gas-phase reaction SiCl2(OiPr)2 → SiCl2(OiPr) + OiPr by ωB97M-V//PBE0-D3(BJ) (remark: not checked against measurements) => BDE_298 511.6 kJ/mol, Δ<sub>r</sub>G (298 K, 1 bar) 449 kJ/mol, Δ<sub>r</sub>G (500 K, 1 bar) 403 kJ/mol, Δ<sub>r</sub>G (700 K, 1 bar) 358 kJ/mol